Simulation summary

formula; space group; theory; reflectance at 450 nm [%]; reflectance at 550 nm [%]; reflectance at 633 nm [%]; reflectance at 650 nm [%]
YRu6P4; P-6m2; r²SCAN; 51; 49; 51; 51
TbPt4In; F-43m; r²SCAN; 55; 60; 55; 54
HfWGa; Pmmn; r²SCAN; 52; 49; 50; 51
PdCu5; C2/m; r²SCAN; 56; 63; 68; 68
La3Ni6Zn5; Immm; r²SCAN; 54; 59; 58; 58
CdSnSbAs; R3m; r2SCAN+rVV10; 41; 36; 37; 38
RhSb2O6; P4_2/mnm; r²SCAN; 14; 20; 16; 17
CaMnCoGe2; I-4m2; r²SCAN; 44; 49; 46; 46
HfTiB4; Immm; r²SCAN; 49; 53; 55; 55
hafnium(III) iodide; P6_3/mcm; r2SCAN+rVV10; 19; 16; 13; 12
SmIr4B4; P42/n; r²SCAN; 45; 49; 47; 47
Sr2Ag3InSn4; P-4m2; r²SCAN; 52; 54; 50; 50
RhIrGaAl; F-43m; r²SCAN; 43; 45; 45; 45
La2RuIr3; P6_3/mmc; r²SCAN; 58; 60; 63; 63
Hf2AgGa3; Cm; r²SCAN; 49; 49; 50; 50
Sr4AgAuN; Cmcm; r²SCAN; 31; 35; 33; 35
MgAg2; I4/mmm; r²SCAN; 55; 91; 91; 91
SrCaPdSi3; Fmmm; r²SCAN; 37; 36; 41; 41
rock-salt gadolinium monosulfide; -; r²SCAN; 50; 73; 76; 76
Pd8Sn2Bi; C2/m; r²SCAN; 52; 53; 57; 58
SrMg2Zn2Sn2; R-3m; r²SCAN; 63; 60; 56; 56
Ca2Pt3In; R-3m; r²SCAN; 54; 62; 68; 69
Y3GaAl2; P-3m1; r²SCAN; 62; 62; 62; 62
Mg2IrPt; P4/mmm; r²SCAN; 57; 67; 68; 68